DFT results

LaNiAgGa2 [P4/nmm] by DFT (r2SCAN) => Ni–Ga nearest-neighbor distance 2.36 Å, Ag–Ga nearest-neighbor distance 2.69 Å, La–Ga nearest-neighbor distance 3.22 Å
Pt2Ca3P4 [C2/m] by DFT (r2SCAN) => stiffness coefficient c46 -15.8 GPa
LiGeSbTe3 [P3m1] by r2SCAN + SOC => spin-splitting energy ΔE (VB) 99 meV, CB spin splitting 0.00 meV, conduction-band spin-splitting coefficient α 0.09 eV Å
CsH2ICl8 [P-1] by r2SCAN+rVV10 => VB1–VB2 splitting 0.22 eV
CaBr4 [P-1] by hybrid DFT (HSE06) => computed bandgap energy 2.94 eV
MnFe3Sb2P6O24 [P1] by r2SCAN+U => P–O nearest-neighbor distance 1.50 Å, Fe–O nearest-neighbor distance 1.85 Å, Mn–O nearest-neighbor distance 1.89 Å, Sb–O nearest-neighbor distance 1.99 Å
PbAl5Ba5 [P-6m2] by DFT (r2SCAN) => stiffness coefficient c11 59.1 GPa, stiffness coefficient c12 14.4 GPa, stiffness coefficient c13 18.8 GPa, stiffness coefficient c33 61.2 GPa, stiffness coefficient c44 18.5 GPa
WICl3 [C2/m] by r2SCAN+U+rVV10 => hull distance 116 meV/atom, D_calc 4.87 g cm⁻³
Ni2O7S [Pmn2_1] by r2SCAN+U shifted to the HSE06 gap => static index of refraction (electronic only) 1.86, electronic dielectric constant 3.45, n(589 nm) 1.89, birefringence Δn at long wavelengths 0.146, birefringence at 589 nm 0.156, Abbe number (νd) 30
La2RuPdC [P4/mmm] by DFT (r2SCAN) => hyperbolic bandwidth 0.00 eV, mean ε2 over 800–2500 nm (interband only, no Drude term) 22
CoKCl3 [P6_3/mmc] by r2SCAN+U shifted to the HSE06 gap => static index of refraction (electronic only) 1.71, electronic dielectric constant 2.92, n(589 nm) 1.73, birefringence Δn at long wavelengths 0.027, birefringence at 589 nm 0.029, Abbe number (νd) 40
PdNi6Fe [P4/mmm] by DFT (r2SCAN) => spontaneous magnetization 0.97 T, spin polarization at EF -66 %
Al4GaBa2Si3 [P-4m2] by DFT (r2SCAN) => 5p-projected electron count per Ba site in the occupied bands 5.9, EF-referenced center of mass of the occupied Ba 5p partial DOS -14.06 eV, 4s-projected electron count per Ga site in the occupied bands 1.2, EF-referenced center of mass of the occupied Ga 4s partial DOS -6.35 eV, 4p-projected electron count per Ga site in the occupied bands 2.4, EF-referenced center of mass of the occupied Ga 4p partial DOS -3.18 eV
Pu2Ca3SrN6 [C2/m] by DFT (r2SCAN) => E_f -1.26 eV per atom
TiTaCrMn [F-43m] by DFT (r2SCAN) => CIELAB lightness 78, CIELAB a* (+ red, − green) -2, colour coordinate b* -2, CIELAB chroma C* 3
V2KBr6 [C2/m] by hybrid DFT (HSE06) => magnitude of the largest V magnetic moment within atomic spheres 2.53 μB